Compound	Case	Functional	Remark	Quadrupole coupling C_Q of ⁶⁷Zn [MHz]
indium zinc oxide (amorphous, 1 In per 2 Zn)	Zn atom (bonded to 3 O and 1 H; to 4 O without the defect; 1.67 Å from the defect) at an O vacancy holding one H (charge +1; as H on metal; the missing O was bonded to 5 Zn; nearest metals Zn at 1.9 Å, Zn at 2.0 Å, Zn at 2.1 Å, Zn at 2.4 Å and Zn at 2.5 Å)	HSE06 on r2SCAN geometries	such values missed their lab check; a learned potential made the glass	-15.0